[DFT-PBE] PdAu2 (space group Cmcm): density of states within about 0.2 eV of the Fermi level = 0.320 states/eV per atom
[DFT-PBE] Hf2CN (110) surface (space group P4/mmm), 6.9 Å thick film: density of states within about 0.2 eV of the Fermi level = 0.239 states/eV per atom
[DFT-PBE] NiZnSn2 (space group P-3m1), (10-10) surface, 14.7 Å film: density of states within about 0.2 eV of the Fermi level = 0.466 states/eV per atom
[r2SCAN+rVV10] D0a NbNi3 (100) surface, 8.4 Å thick film: density of states within about 0.2 eV of the Fermi level = 0.672 states/eV per atom
[DFT-PBE] ε-Cu3Sn (space group Pmmn), (100) surface, 6.4 Å film: density of states within about 0.2 eV of the Fermi level = 0.365 states/eV per atom
[DFT-PBEsol] Au3CuSn4 (space group C2/m), (100) surface, 16.2 Å film: density of states within about 0.2 eV of the Fermi level = 0.443 states/eV per atom
[DFT (LDA)] Ba2Sb (100) surface (space group I4/mmm), 10.6 Å thick film: density of states within about 0.2 eV of the Fermi level = 0.447 states/eV per atom
[DFT (LDA)] TaInPI (space group P3m1), 2D form, 2 ML: density of states within about 0.2 eV of the Fermi level = 0.565 states/eV per atom